Simulation summary

formula; space group; system; functional; result
Zn3Mo2O9; P21/m; -; r2SCAN+U; "mass density 4.31 g/cm3; formation energy with respect to competing phases 13 meV/atom"
Mg8Ga16OTe15Se16; P1; -; HSEsol; net magnetization 0.00 Bohr magnetons per atom
Sr3HgO; Pm-3m; (3 1 0)-oriented surface; r2SCAN+rVV10; surface energy per unit area 0.70 J m-2
Hf5Ge3C; P63/mcm; no spin; r²SCAN; volume per atom 17.0 Å³ per atom
Fe11Si5; Pm-3m; (3 2 1)-oriented surface; r²SCAN; surface energy per unit area 2.12 J m-2
Lu3TaO7; C2221; (110) surface; r²SCAN; surface energy per unit area 1.25 J m-2
ScZr4N; C2/c; (1 1 0)-oriented surface; r²SCAN; work function 3.04 eV
Nb3B2; P4/mbm; interstitial C; r²SCAN; "binding energy of a single interstitial C atom -1.48 eV; ΔV_rel(C_i) 8.3 Å³; change in total magnetic moment of the cell on adding one C atom 0.00 μ_B"
LiH9C5O2; P21/c; -; HSE06; calculated E_g (direct) 7.08 eV
Cu2MoBr6; R-3; -; r2SCAN+rVV10; formation energy -0.53 eV atom⁻¹
Hf6CN2; P-31m; (2-1-11) surface; r²SCAN; surface energy per unit area 1.80 J m-2
ZrMoN2; Pnma; -; r²SCAN; "mass density 8.11 g/cm3; formation energy with respect to competing phases -34 meV/atom; atomization energy per atom 6.51 eV atom⁻¹; density of states at the Fermi level 0.29 per eV per atom"
La2Pd5Cu5; Pmmm; (0 1 0)-oriented surface; r²SCAN; surface energy per unit area 1.45 J m-2
MoAl6; Cmcm; -; r²SCAN; net magnetization 0.00 Bohr magnetons per atom
GaV2O4; I41/amd; -; r2SCAN+U; volume per atom 10.5 Å³ per atom
GaAlAsP; I212121; -; r2SCAN+rVV10; "mass density 3.93 g/cm3; formation energy with respect to competing phases 20 meV/atom; atomization energy per atom 3.91 eV atom⁻¹"
TiTa3C4; Pm-3m; -; PBEsol; volume per atom 10.7 Å³ per atom
Ba3CoNb2O9; P-3m1; (10-11) surface; r²SCAN; surface energy per unit area 1.11 J m-2
HfIrCu; Cmcm; (0 0 1)-oriented surface; r²SCAN; surface energy per unit area 2.17 J m-2
Ca3GeN3; R-3; -; r²SCAN; calculated VBM–CBM gap 0.79 eV
C2SO4F4; P21/c; -; DD-RSH-CAM; calculated minimum direct energy gap less the fundamental gap with the dielectric-dependent range-separated hybrid DD-RSH-CAM 0.03 eV
KPtIn3; I4mm; -; r2SCAN+rVV10; "mass density 7.23 g/cm3; formation energy with respect to competing phases 85 meV/atom; atomization energy per atom 3.35 eV atom⁻¹; density of states at the Fermi level 0.50 per eV per atom"
Nd3TaO7; C2221; -; r²SCAN; formation energy -3.60 eV atom⁻¹
Mg2Si2As3P; C2; -; r2SCAN+rVV10; "shear modulus μ 33 GPa; E 85 GPa"
CdAlPSe; R3m; -; HSE06; calculated VBM–CBM gap 2.35 eV
SrZnOTe; P63mc; (10-10)-oriented surface; r2SCAN+rVV10; "E_vac − E_CBM (semilocal DFT) 2.24 eV; ionization potential (semilocal DFT) 4.72 eV"
Mg2Cd2TeSe3; C2; (1 0 1)-oriented surface; r²SCAN; surface energy per unit area 0.40 J m-2
GdAsO4; I41/a; -; a learned potential, on slabs that it relaxed and DFT didn't; "area-weighted surface energy of the Wulff shape (MLIP-relaxed slabs, no DFT relaxation) 1.32 J m-2; surface area share of the dominant form in the equilibrium morphology (slabs relaxed by ML potential, not DFT) 43 %; equilibrium crystal shape (ECS) flatness (slabs relaxed by ML potential, not DFT) 1.28; equilibrium crystal shape (ECS) elongation from MLFF-relaxed slabs without DFT relaxation 1; Wulff shape sphericity (MLIP-relaxed slabs, no DFT relaxation) 0.922"
Sc2Mg4C; R-3m; -; r²SCAN; calculated VBM–CBM gap 0.00 eV
Ca8In16O31S; R3m; -; r2SCANh; calculated VBM–CBM gap 3.09 eV
ScCu4Al; Cmmm; (221) surface; r²SCAN; work function 4.11 eV
Pd6InBi; P4/mmm; (1 1 3)-oriented surface; r²SCAN; work function 4.53 eV